Relaxed structures from a DFT study of Zr on Si's site next to a vacancy of Si in SiO2 (P3221)

They can include metastable forms and reference structures, such as a clean host or a free molecule. Learned potentials proposed many of the starting structures, and made any amorphous part.

A periodic cell (O96Si46Zr, charge -4), relaxed in HSE06:
143
Lattice="-12.2981 4.2602 0 -2.4596 -12.7805 0 7.3788 4.2602 10.8321" pbc="T T T"
Si -8.481 2.17 0.005
Si -8.534 -6.426 0.06
Si -6.093 -2.163 0.137
Si -1.061 -2.059 0.072
O -4.685 -10.501 0.485
O -2.125 -5.833 0.514
O -12.001 -5.937 0.592
O -7.117 -6.106 0.75
O -4.592 -1.874 0.656
O -9.374 -1.644 0.664
O -7.057 2.42 0.695
O -12.001 2.55 0.871
O -2.192 -10.915 1.031
O -11.939 -2.256 1.04
O -4.643 1.525 1.054
O -9.558 1.786 1.12
O -9.585 -6.795 1.221
O -4.531 -6.499 1.239
O -2.132 -2.588 1.17
O -7.01 -2.358 1.446
Si -3.648 -10.72 1.687
Si -1.114 -6.331 1.664
Si -11.058 -6.501 1.787
Si -6.004 -6.473 1.847
Si -3.563 -2.275 1.825
Si -6.033 1.852 1.818
Si -8.52 -2.134 1.944
Si -10.896 2.048 1.967
O -1.655 -7.732 2.252
O -6.313 -7.957 2.377
O -11.677 -7.852 2.355
O -9.198 -3.532 2.375
O -6.518 0.493 2.495
O -4.099 -3.604 2.564
O -11.405 0.632 2.55
O -1.661 0.799 2.568
O -3.611 -9.426 2.651
O -10.94 -5.389 2.948
O -1.072 -5.279 2.884
O -3.424 -1.099 2.92
O -5.766 3.066 2.852
O -6.01 -5.353 3.016
O -8.55 -1.088 3.13
O 1.505 -1.147 3.154
Si -2.644 -8.361 3.368
Si -7.326 -8.555 3.482
Si -9.981 -4.261 3.576
Si -5.083 -4.212 3.687
Si -0.091 -4.246 3.656
Si -2.559 0.038 3.67
Si -7.652 0.197 3.702
Si -10.005 4.428 3.708
O -8.194 -7.313 3.999
O -3.569 -7.218 4.046
O 1.105 1.258 4.017
O -8.459 1.446 4.037
O -6.017 -3.07 4.305
O -1 -3.109 4.335
O -10.95 -3.24 4.352
O -3.597 1.033 4.403
O -1.778 -9.002 4.538
O -8.837 -4.844 4.535
O -3.951 3.621 4.663
O 0.728 -5.019 4.793
O -1.572 -0.611 4.765
O -4.15 -4.835 4.858
O -6.727 -0.574 4.851
O -9.038 4.39 4.946
Si -8.288 -6.214 5.194
Si 1.093 2.354 5.221
Si -3.592 -6.265 5.347
Si 1.266 -6.358 5.487
Si -1.051 -1.967 5.488
Si -6.177 -1.929 5.451
Si -3.966 2.213 5.458
O -6.804 -5.94 5.814
O -2.125 -6.124 5.985
O 2.47 2.505 5.956
O -9.584 -1.877 6.117
O -4.705 -1.7 6.098
O -5.4 2.023 6.126
O 0.347 -1.782 6.219
O -0.183 1.968 6.169
O -6.742 6.073 6.343
O -4.524 -6.865 6.523
O -2.206 -2.409 6.536
O -2.787 2.294 6.546
O -7.117 -2.542 6.617
O 0.261 -6.818 6.665
Zr 3.739 1.039 6.724
Si -6 -6.507 7.086
O -7.493 3.527 7.073
Si -1.234 -6.672 7.223
Si -3.642 -2.183 7.199
Si -1.368 1.949 7.219
O 2.706 -2.818 7.295
Si -8.586 -2.374 7.278
Si -6.475 2.366 7.327
Si 1.223 -2.5 7.456
O 0.286 -3.84 7.739
O -4.17 4.952 7.735
O -1.759 -8.083 7.787
O 2.191 0.455 7.819
O -6.905 0.872 7.82
O -9.072 -3.781 7.87
O -4.075 -3.581 7.87
O -1.511 0.498 7.92
O -5.902 -5.4 8.256
O 4.038 2.609 8.346
O 3.787 -5.499 8.418
O -3.569 -1.058 8.356
O -1.156 3.018 8.408
O -1.352 -5.65 8.469
O -5.554 2.891 8.593
O 0.886 -1.56 8.812
Si -7.643 0.014 8.944
Si 4.757 3.871 8.921
Si -0.341 -4.51 9.027
Si -4.979 -4.305 8.987
Si -0.133 4.086 9.027
Si -4.842 4.245 9.025
Si 1.852 -0.306 9.143
Si -2.514 -0.06 9.055
O 1.314 -7.766 9.597
O -5.919 -3.234 9.718
O -3.318 1.145 9.748
O -0.984 5.241 9.753
O -5.763 5.294 9.815
O -1.153 -3.431 9.906
O 3.205 -0.758 9.944
O -6.477 -0.677 9.886
O 0.741 -5.216 9.989
O 3.822 -3.358 9.993
O -4.022 -5.008 10.069
O 0.836 3.378 10.095
O -3.704 3.774 10.069
O -1.67 -0.833 10.169
O 1.115 0.731 10.161
O 5.789 3.517 10.166
Si 1.255 -6.581 10.674
Si -6.05 -1.973 10.72
Si 3.785 -1.974 10.788
Si -3.411 2.371 10.79

A periodic cell (O96Si46Zr, charge -3, net moment 1 μB), relaxed in HSE06:
143
Lattice="-12.2981 4.2602 0 -2.4596 -12.7805 0 7.3788 4.2602 10.8321" pbc="T T T"
Si -8.527 -6.425 0.016
Si -8.504 2.165 0.024
Si -6.094 -2.189 0.106
Si -1.064 -2.053 0.054
O -4.761 -10.539 0.533
O -2.085 -5.873 0.471
O -12.021 -5.934 0.614
O -4.586 -1.905 0.605
O -7.107 -6.125 0.704
O -9.375 -1.642 0.679
O -7.08 2.466 0.697
O -11.99 2.563 0.835
O -2.234 -10.911 1.022
O -9.596 -6.833 1.142
O -11.922 -2.295 1.054
O -4.732 1.467 1.124
O -4.517 -6.479 1.175
O -2.119 -2.574 1.173
O -9.542 1.761 1.178
O -6.994 -2.302 1.442
Si -3.681 -10.736 1.702
Si -1.107 -6.369 1.651
Si -11.041 -6.511 1.772
Si -5.984 -6.465 1.802
Si -3.568 -2.275 1.796
Si -8.509 -2.125 1.948
Si -6.099 1.928 1.863
Si -10.924 2.054 1.953
O -1.681 -7.758 2.232
O -6.273 -7.947 2.347
O -11.66 -7.856 2.355
O -9.132 -3.541 2.389
O -4.095 -3.599 2.546
O -11.444 0.646 2.544
O -1.655 0.773 2.588
O -3.64 -9.441 2.662
O -6.75 0.715 2.669
O -5.794 3.165 2.846
O -10.873 -5.404 2.93
O -1.084 -5.309 2.865
O -3.477 -1.082 2.881
O -5.999 -5.346 2.97
O 1.515 -1.152 3.149
O -8.584 -1.079 3.148
Si -2.668 -8.368 3.361
Si -7.298 -8.494 3.465
Si -9.954 -4.254 3.576
Si -0.126 -4.261 3.637
Si -5.077 -4.217 3.663
Si -2.61 0.037 3.655
Si -10.013 4.441 3.697
Si -7.743 0.144 3.864
O -8.146 -7.229 3.953
O -3.598 -7.224 4.032
O 1.098 1.268 3.999
O -10.944 -3.215 4.303
O -6.021 -3.085 4.294
O -1.06 -3.134 4.307
O -3.645 1.053 4.364
O -1.79 -8.992 4.532
O -8.66 1.276 4.46
O -8.851 -4.806 4.599
O -3.95 3.652 4.648
O 0.707 -5.006 4.787
O -4.148 -4.834 4.838
O -1.662 -0.638 4.774
O -6.739 -0.62 4.905
O -9.05 4.368 4.939
Si -8.265 -6.189 5.197
Si 1.093 2.366 5.204
Si -3.596 -6.265 5.329
Si -3.978 2.236 5.429
Si 1.263 -6.355 5.459
Si -6.179 -1.992 5.478
Si -1.128 -2 5.457
O -6.787 -5.917 5.824
O -2.114 -6.137 5.934
O 2.488 2.513 5.91
O -9.587 -1.859 6.096
O -4.715 -1.741 6.122
O -5.422 2.064 6.089
O 0.289 -1.819 6.176
O -0.17 1.972 6.164
O -6.704 6.013 6.321
O -4.509 -6.839 6.533
O -2.792 2.282 6.507
O 0.267 -6.837 6.636
O -7.138 -2.6 6.626
O -2.217 -2.463 6.556
Zr 3.749 1.067 6.702
O 2.736 -2.793 6.849
Si -5.989 -6.497 7.095
O -7.54 3.51 7.101
Si -1.231 -6.666 7.183
Si -3.648 -2.208 7.228
Si -1.374 1.963 7.195
Si 1.238 -2.52 7.313
Si -8.606 -2.368 7.272
Si -6.469 2.387 7.319
O -4.142 4.951 7.74
O -1.764 -8.054 7.789
O 0.497 -3.913 7.751
O 2.183 0.52 7.804
O -6.896 0.879 7.794
O 3.157 -7.996 7.897
O -4.077 -3.595 7.913
O -1.505 0.512 7.903
O -5.929 -5.393 8.27
O 4.039 2.613 8.312
O -1.336 -5.59 8.385
O 3.804 -5.462 8.383
O -3.558 -1.057 8.356
O -1.185 3.05 8.371
O -5.538 2.9 8.572
O 1.144 -1.645 8.711
Si -7.598 0.017 8.939
Si 4.719 3.876 8.933
Si -0.296 -4.517 9
Si -5.012 -4.305 9.012
Si -2.504 -0.046 9.041
Si -0.144 4.089 9.011
Si -4.831 4.252 9.025
Si 1.927 -0.277 9.119
O 1.244 -7.814 9.653
O -5.943 -3.21 9.719
O -3.307 1.154 9.741
O -1.103 -3.368 9.786
O -0.974 5.234 9.781
O -5.768 5.3 9.799
O 3.79 -3.295 9.871
O 3.289 -0.687 9.92
O -6.479 -0.649 9.923
O 0.664 -5.268 10.049
O 0.827 3.331 10.043
O -4.082 -5.02 10.108
O -1.633 -0.812 10.142
O -3.719 3.773 10.095
O 1.112 0.672 10.166
O 5.77 3.52 10.158
Si 1.176 -6.636 10.736
Si -6.066 -1.968 10.742
Si 3.816 -1.948 10.743
Si -3.41 2.366 10.799

A periodic cell (O96Si46Zr, charge -2), relaxed in HSE06:
143
Lattice="-12.2981 4.2602 0 -2.4596 -12.7805 0 7.3788 4.2602 10.8321" pbc="T T T"
Si -1.216 -1.987 0.03
Si -10.923 -1.801 0.027
O -4.739 -10.386 0.104
Si -8.536 2.155 0.1
O -6.991 -6.085 0.54
O -2.135 -6.107 0.528
O -4.64 -1.687 0.614
O -9.494 -1.559 0.724
O -12.083 2.448 0.732
O -7.084 2.282 0.784
O -13.804 -7.583 0.888
Zr -3.1 -10.679 1.131
O -2.231 -2.574 1.135
O -7.088 -2.485 1.131
O -9.312 -6.902 1.227
O -4.566 -6.683 1.214
O -11.957 -2.298 1.16
O -9.597 1.684 1.213
O -4.585 1.71 1.226
Si -10.932 -6.753 1.445
Si -6.061 -6.523 1.788
Si -1.143 -6.383 1.763
Si -8.519 -2.215 1.826
Si -3.659 -2.231 1.777
Si -6.013 1.926 1.922
Si -11.021 2.036 1.866
O -1.601 0.639 2.311
O -11.011 -5.396 2.426
O -9.098 -3.605 2.378
O -4.293 -3.584 2.367
O -11.349 -7.957 2.454
O -6.516 -7.917 2.45
O -1.511 -7.667 2.631
O 0.796 -3.563 2.602
O -6.453 0.555 2.644
O -3.238 -9.549 2.733
O -1.226 -5.145 2.788
O -6.1 -5.377 2.931
O -3.496 -1.148 2.938
O -8.39 -1.167 3.041
O 1.438 -1.104 3.009
O -5.923 3.106 3.023
Si -10.107 -4.413 3.355
Si -2.491 0.025 3.464
Si -7.381 -8.573 3.649
Si -2.536 -8.438 3.608
Si -5.144 -4.238 3.559
Si -0.213 -4.241 3.641
Si -9.873 4.282 3.594
Si -7.489 -0.027 3.728
O -11.027 -3.342 4.16
O -3.505 1.06 4.203
O 1.5 1.205 4.193
O -3.631 -7.446 4.281
O -6.054 -3.129 4.288
O -8.421 1.156 4.287
O -8.205 -7.439 4.408
O -1.101 -3.178 4.442
O -9.201 -5.107 4.51
O -4.114 -4.874 4.613
O 0.688 -5.097 4.661
O -1.625 -0.627 4.693
O -1.653 -9.096 4.803
O -3.983 3.531 4.766
O -8.976 3.654 4.798
O -6.674 -0.664 4.956
Si 1.23 -6.463 5.307
Si -8.482 -6.23 5.424
Si -3.686 -6.237 5.355
Si -3.604 2.105 5.409
Si 1.355 2.29 5.376
Si -6.156 -2.083 5.515
Si -1.224 -1.958 5.487
Si -8.535 2.252 5.469
O -2.183 -6.063 5.908
O -9.622 -1.936 5.964
O 2.803 2.513 6.042
O -2.173 2.269 6.121
O -7.169 -5.701 6.206
O -4.728 -1.837 6.18
O 0.205 -1.708 6.186
O -7.15 2.379 6.266
O 0.23 -6.875 6.507
O 2.656 -2.507 6.516
O -4.686 1.63 6.514
O 0.361 1.758 6.531
O -7.058 5.997 6.54
O -4.7 -6.501 6.56
O -7.197 -2.636 6.605
O -2.268 -2.388 6.641
Si -1.219 -6.515 7.109
Si -8.636 -2.247 7.215
Si -1.069 1.959 7.236
Si 3.791 1.95 7.184
Si 1.264 -2.259 7.261
Si -6.052 -6.076 7.383
Si -3.675 -2.066 7.375
Si -6.032 1.944 7.358
O 3.234 0.57 7.808
O -1.742 -7.83 7.858
O 0.802 -3.667 7.887
O 3.094 -7.786 8.009
O -4.086 5.261 7.973
O -1.383 0.631 8.076
O -1.202 -5.296 8.155
O 3.8 -5.225 8.162
O -3.545 -0.723 8.242
O -6.476 0.681 8.264
O -5.775 3.234 8.296
O -1.085 3.172 8.293
O -4.152 -3.202 8.361
O 1.401 -1.168 8.438
O 3.859 3.012 8.381
O -5.808 -4.977 8.49
Si -0.268 -4.257 8.938
Si 2.334 0 9.023
Si -0.177 4.28 9.008
Si -4.982 4.439 9.006
Si 2.168 -8.546 9.08
Si -2.515 0.124 9.11
Si 4.651 -4.294 9.198
O -1.119 -3.04 9.547
O 0.995 -7.58 9.623
O 3.661 -3.048 9.6
Si -4.916 -3.815 9.672
O 1.4 1.15 9.65
O -3.371 1.338 9.723
O -1.124 5.335 9.739
O -6.052 5.446 9.673
O 0.771 3.625 10.131
O 0.437 -5.023 10.151
O 3.274 -0.558 10.206
O -4.054 3.823 10.183
O -3.995 -4.966 10.334
O -6.457 -3.604 10.318
O -1.748 -0.649 10.3
O 5.572 3.656 10.263
O 5.096 -5.056 10.517
Si 1.107 -6.379 10.709
O -4.213 -2.544 10.825
Si -1.116 -2.043 10.815
Si 3.742 -1.986 10.8
Si 1.3 2.273 10.803

A periodic cell (O96Si46Zr, charge -1, net moment 1 μB), relaxed in HSE06:
143
Lattice="-12.2981 4.2602 0 -2.4596 -12.7805 0 7.3788 4.2602 10.8321" pbc="T T T"
Si -8.535 -6.283 0.016
Si -6.052 -1.929 0.019
Si -6.075 -10.568 0.088
Si -3.473 -6.144 0.176
O -12.006 -6.088 0.553
O -7.05 2.531 0.576
O -12.025 2.586 0.576
O -7.086 -6.042 0.662
O -9.568 -1.768 0.691
O -4.619 -1.65 0.677
O -4.622 -10.4 0.752
O -2.128 -5.863 1.009
O -12.034 -2.569 1.092
O -7.066 -2.444 1.147
O -2.18 -2.358 1.091
O -9.533 1.835 1.121
O -2.142 -11.032 1.205
O -9.553 -6.774 1.165
O -4.605 -6.71 1.182
O -4.632 1.744 1.249
Si -10.988 2.142 1.699
Si -11.025 -6.507 1.76
Si -6.063 -6.502 1.816
Si -8.522 -2.286 1.811
Si -3.618 -2.199 1.804
Si -6.114 2.037 1.79
Si -3.582 -10.842 1.903
Si -1.046 -6.579 2.018
O -11.614 0.653 2.268
O -1.692 -8.042 2.363
O -8.927 -3.738 2.363
O -4.167 -3.572 2.445
O -6.715 0.685 2.4
O -11.546 -7.867 2.457
O -6.54 -7.892 2.474
O -1.531 0.535 2.576
O -6.035 -5.355 2.947
O -10.973 -5.345 2.857
O 1.375 -1.128 2.943
O -6.072 3.199 2.904
O -8.441 -1.176 2.989
O -3.522 -1.112 2.983
O -3.55 -9.71 3.051
O -10.778 0.227 3.182
O -0.708 -5.818 3.362
Si -9.975 -4.241 3.507
Si -7.438 -8.62 3.597
Si -2.577 -8.543 3.606
Si -5.113 -4.207 3.597
Si -7.544 0.012 3.606
Si -9.997 4.276 3.619
Si -2.338 -0.293 3.706
O -10.769 -2.993 4.025
O -3.437 -7.338 4.242
O -6.066 -3.105 4.279
O -8.456 1.126 4.321
O 1.327 1.11 4.279
O -1.343 -1.345 4.405
O -8.231 -7.523 4.452
O -4.005 3.245 4.491
O -9.111 -5.015 4.639
O -4.183 -4.864 4.731
O -6.486 -0.552 4.673
O -3.06 0.734 4.714
O -1.652 -9.15 4.779
O -9.056 3.633 4.752
Zr 0.737 -5.604 4.851
O -0.221 -3.763 5.177
Si -8.539 -6.277 5.425
Si -3.706 -6.248 5.399
Si -6.168 -1.95 5.411
Si 1.287 2.247 5.428
Si -3.488 2.087 5.472
Si -8.552 2.269 5.45
Si -0.9 -2.385 5.585
O 2.516 -5.535 5.975
O -4.73 -1.786 6.114
O 2.748 2.427 6.054
O -7.095 2.52 6.089
O -7.194 -5.842 6.191
O -2.18 2.638 6.23
O -2.466 -5.892 6.33
O -4.83 -6.863 6.377
O 0.002 -6.626 6.355
O -2.233 -2.596 6.495
O -7.335 -2.272 6.463
O 0.201 -1.569 6.475
O 2.72 -2.422 6.608
O -4.632 1.74 6.551
O 0.281 1.786 6.596
O -7.105 5.987 6.556
Si -8.818 -1.916 7.064
Si -6.15 -6.521 7.208
Si -3.639 -2.288 7.183
Si -6.072 1.991 7.219
Si 3.765 2.006 7.223
Si -1.28 -6.464 7.254
Si -1.143 2.024 7.297
Si 1.34 -2.209 7.414
O 2.996 -7.594 7.731
O -4.218 4.869 7.822
O -1.72 -7.896 7.871
O -4.193 -3.639 7.86
O -6.583 0.614 7.863
O -1.663 0.613 7.86
O 0.869 -3.628 8.018
O 3.307 0.644 7.95
O -3.505 -1.166 8.34
O 3.829 3.193 8.307
O -5.924 -5.501 8.431
O 3.687 -5.181 8.358
O -5.998 3.082 8.405
O -1.036 -5.435 8.481
O -1.041 3.066 8.517
O 1.57 -1.191 8.641
Si 2.281 -8.405 8.913
Si -5.082 -4.273 9.028
Si -2.59 -0.031 9.01
Si -7.544 0.062 9.042
Si -5.074 4.236 9.03
Si -0.102 -4.295 9.114
Si -0.142 4.279 9.061
Si 2.446 0.04 9.171
O -6.086 -3.206 9.685
O -1.075 -3.164 9.719
O -3.509 1.119 9.657
O 1.46 1.192 9.72
O -6.001 5.375 9.686
O -1.108 5.421 9.661
O 1.33 -7.419 9.761
O 4.062 -2.96 9.809
O 5.78 3.679 9.959
O -6.644 -0.704 10.136
O -4.102 -4.825 10.185
O -1.663 -0.655 10.17
O -4.105 3.62 10.164
O 0.818 3.719 10.224
O 0.812 -4.907 10.299
O 3.418 -0.481 10.352
Si 6.197 2.331 10.734
Si -6.116 -2.051 10.813
Si -3.623 2.224 10.83
Si -1.13 6.565 10.789

A periodic cell (O96Si46Zr), relaxed in HSE06:
143
Lattice="-12.2981 4.2602 0 -2.4596 -12.7805 0 7.3788 4.2602 10.8321" pbc="T T T"
Si -6.096 -10.497 0.05
Si -6.053 -1.946 0.004
Si -8.608 2.224 0.068
Si -3.469 -6.171 0.211
O -12.008 -6.116 0.596
O -7.086 -6.036 0.608
O -4.656 -10.226 0.716
O -9.591 -1.796 0.665
O -4.631 -1.653 0.682
O -12.046 2.483 0.697
O -7.141 2.49 0.663
O -9.536 -6.868 1.058
O -2.134 -5.885 1.075
O -12.034 -2.638 1.091
O -2.214 -2.426 1.109
O -2.192 -11.021 1.151
O -4.623 -6.722 1.202
O -7.078 -2.385 1.157
O -4.66 1.779 1.189
O -9.615 1.785 1.27
Si -10.972 -6.6 1.728
Si -3.628 -10.771 1.832
Si -6.101 -6.512 1.792
Si -8.543 -2.272 1.793
Si -3.647 -2.238 1.809
Si -6.125 1.99 1.808
Si -11.056 2.124 1.897
Si -1.019 -6.61 2.039
O -1.661 -8.057 2.422
O -11.492 -7.951 2.433
O -6.63 -7.894 2.433
O -8.909 -3.731 2.361
O -4.218 -3.606 2.441
O -6.679 0.604 2.407
O -1.697 0.605 2.42
O 0.6 -3.488 2.689
O -10.828 -5.484 2.868
O -6.101 -5.37 2.93
O -8.546 -1.158 2.983
O -3.527 -1.182 3.02
O 1.309 -1.017 3.028
O -6.038 3.092 2.978
O -3.54 -9.722 3.056
O -0.573 -5.861 3.38
Si -9.872 -4.357 3.497
Si -7.513 -8.576 3.597
Si -2.593 -8.547 3.635
Si -5.177 -4.231 3.587
Si -2.522 -0.085 3.615
Si -7.578 -0.009 3.595
Si -9.96 4.323 3.645
O 0.714 -3.476 4.093
O -10.783 -3.193 4.063
O -3.48 -7.33 4.21
O -8.439 -7.491 4.328
O -6.115 -3.108 4.256
O -8.506 1.138 4.253
O 1.448 1.233 4.279
O -3.397 0.983 4.424
O -1.45 -0.82 4.582
O -8.996 -4.971 4.693
O -4.272 -4.885 4.746
O -0.598 -3.438 4.661
O -6.577 -0.585 4.713
O -4.055 3.529 4.664
O -9.049 3.648 4.785
O -1.693 -9.101 4.857
Zr 0.863 -5.868 4.861
Si -8.536 -6.317 5.422
Si -3.71 -6.248 5.382
Si -6.179 -1.981 5.415
Si -3.558 2.219 5.444
Si -8.528 2.263 5.416
Si -1.003 -2.02 5.529
Si 1.322 2.307 5.476
O -9.724 -1.395 5.979
O -7.066 2.487 6.039
O -7.111 -6.039 6.098
O -4.721 -1.837 6.09
O -2.133 2.537 6.113
O 2.76 2.531 6.143
O -2.385 -5.84 6.181
O 0.307 -1.589 6.335
O 0.017 -6.641 6.41
O -2.209 -2.538 6.448
O -4.706 -6.885 6.477
O -7.28 -2.337 6.523
O 2.767 -2.473 6.585
O -4.606 1.802 6.593
O 0.316 1.762 6.612
O -7.094 6.015 6.584
Si -8.756 -1.98 7.118
Si -6.094 -6.581 7.214
Si -1.332 -6.445 7.234
Si -3.641 -2.301 7.186
Si -6.07 2.019 7.222
Si -1.139 1.993 7.255
Si 3.782 2.024 7.279
Si 1.385 -2.233 7.363
O 3.057 -7.645 7.792
O -1.653 0.581 7.833
O -1.864 -7.826 7.862
O -4.103 -3.665 7.901
O 0.817 -3.662 7.855
O -6.575 0.643 7.869
O -4.14 4.834 7.891
O 3.293 0.645 7.956
O -3.508 -1.163 8.317
O -5.956 -5.46 8.359
O -1.107 -5.39 8.433
O 3.716 -5.185 8.359
O -6.043 3.138 8.385
O 3.882 3.163 8.409
O -1.102 3.06 8.46
O 1.578 -1.229 8.598
Si 2.325 -8.419 8.994
Si -5.069 -4.304 9.026
Si -0.134 -4.262 9.023
Si -2.606 -0.016 8.992
Si -7.512 0.06 9.051
Si -5.09 4.247 9.052
Si -0.216 4.258 9.061
Si 2.45 0.003 9.173
O -1.051 -3.065 9.573
O -3.535 1.142 9.605
O -6.047 -3.205 9.666
O -5.997 5.42 9.674
O 1.365 -7.381 9.76
O 1.446 1.118 9.762
O -1.19 5.31 9.797
O 4.082 -2.995 9.855
O -6.58 -0.704 10.114
O 0.834 3.668 10.127
O 5.803 3.7 10.08
O -4.18 -4.931 10.217
O 0.766 -4.862 10.216
O -1.704 -0.621 10.184
O -4.19 3.603 10.225
O 3.428 -0.528 10.343
Si -6.099 -2.062 10.804
Si -1.152 -2.009 10.783
Si -3.654 2.201 10.819
Si 6.196 2.308 10.798

A periodic cell (O96Si46Zr, charge +1, net moment 1 μB), relaxed in HSE06:
143
Lattice="-12.2981 4.2602 0 -2.4596 -12.7805 0 7.3788 4.2602 10.8321" pbc="T T T"
Si -6.094 -10.503 0.031
Si -1.188 -1.994 -0.001
Si -8.611 2.24 0.045
Si -3.549 -6.165 0.122
O -11.998 -6.102 0.592
O -7.077 -6.019 0.613
O -9.555 -1.773 0.648
O -4.614 -1.685 0.614
O -4.652 -10.248 0.699
O -12.05 2.425 0.727
O -7.151 2.503 0.657
O -2.154 -5.904 0.922
O -2.179 -11.029 1.135
O -9.528 -6.809 1.1
O -11.999 -2.56 1.057
O -2.209 -2.469 1.149
O -4.622 -6.718 1.187
O -7.058 -2.379 1.174
O -9.602 1.74 1.242
O -4.669 1.796 1.169
Si -10.978 -6.562 1.746
Si -3.617 -10.776 1.813
Si -6.101 -6.513 1.794
Si -8.526 -2.253 1.796
Si -3.666 -2.235 1.787
Si -6.13 2.013 1.802
Si -1.061 -6.614 1.853
Si -11.025 2.083 1.896
O -6.612 -7.903 2.423
O -8.935 -3.696 2.379
O -4.23 -3.599 2.429
O -6.662 0.627 2.429
O -1.669 0.616 2.444
O -1.589 -7.978 2.504
O -11.485 -7.916 2.457
O 0.657 -3.56 2.712
O -10.897 -5.407 2.863
O -6.089 -5.384 2.944
O -3.509 -9.675 2.992
O -8.541 -1.143 2.994
O -3.581 -1.131 2.957
O 1.354 -1.062 3.028
O -6.054 3.125 2.963
O -0.744 -5.792 3.29
Si -9.933 -4.294 3.499
Si -7.513 -8.561 3.591
Si -5.172 -4.23 3.582
Si -2.525 -0.108 3.596
Si -7.555 -0.003 3.609
Si -2.6 -8.533 3.656
Si -9.95 4.313 3.651
O -10.839 -3.065 4.011
O 0.797 -3.519 4.115
O -3.498 -7.326 4.213
O -8.408 -7.433 4.303
O -6.113 -3.111 4.252
O -8.508 1.12 4.278
O 1.433 1.208 4.285
O -1.471 -0.962 4.49
O -3.348 0.953 4.463
O -9.102 -4.923 4.72
O -4.239 -4.862 4.731
O -0.503 -3.547 4.714
O -6.579 -0.598 4.74
O -4.071 3.507 4.65
O -1.692 -9.107 4.85
O -9.035 3.645 4.793
Zr 1.085 -5.767 5.017
Si -8.559 -6.272 5.408
Si -3.72 -6.233 5.383
Si -6.123 -1.99 5.415
Si -3.547 2.215 5.444
Si -8.521 2.261 5.43
Si -0.991 -2.08 5.508
Si 1.326 2.298 5.47
O -4.647 -1.843 6.046
O -7.14 -5.947 6.083
O -9.587 -1.476 6.061
O -7.061 2.473 6.055
O -2.125 2.569 6.108
O 2.769 2.55 6.118
O -2.366 -5.872 6.154
O 0.317 -1.588 6.278
O 0.058 -6.557 6.406
O -4.737 -6.83 6.475
O -2.166 -2.599 6.458
O 2.76 -2.488 6.588
O -7.161 -2.388 6.578
O -4.592 1.794 6.596
O 0.325 1.771 6.613
O -7.097 6.002 6.567
Si -6.134 -6.519 7.198
Si -1.318 -6.432 7.231
Si -3.605 -2.321 7.176
Si -8.612 -2.081 7.216
Si -6.054 2.006 7.228
Si -1.131 2.015 7.248
Si 1.367 -2.223 7.342
Si 3.78 2.022 7.257
O -1.799 -7.835 7.848
O 3.144 -7.73 7.837
O 0.788 -3.655 7.825
O -1.642 0.599 7.817
O -4.2 4.886 7.841
O -4.095 -3.674 7.894
O -6.557 0.624 7.878
O 3.251 0.649 7.918
O -3.472 -1.172 8.297
O -5.99 -5.422 8.366
O -1.123 -5.376 8.428
O 3.792 -5.267 8.425
O -6.027 3.117 8.398
O -1.09 3.088 8.448
O 3.89 3.144 8.404
O 1.521 -1.211 8.57
Si 2.337 -8.463 9.027
Si -5.083 -4.274 9.024
Si -0.141 -4.254 9.022
Si -2.582 -0.017 8.972
Si -5.089 4.261 9.025
Si -0.196 4.284 9.044
Si 2.386 0.033 9.13
Si -7.49 0.064 9.069
O -6.041 -3.126 9.622
O -1.053 -3.071 9.606
O -3.516 1.141 9.59
O 1.375 -7.39 9.739
O 1.384 1.147 9.716
O -6.015 5.391 9.696
O -1.169 5.369 9.731
O 4.006 -2.992 9.777
O 0.813 3.697 10.15
O 5.785 3.665 10.139
O -4.228 -4.905 10.241
O 0.791 -4.868 10.18
O -6.57 -0.622 10.199
O -1.685 -0.611 10.172
O -4.128 3.635 10.167
O 3.357 -0.508 10.304
Si -6.089 -2.03 10.804
Si -1.147 -1.992 10.798
Si -3.594 2.24 10.762
Si 1.312 2.325 10.818
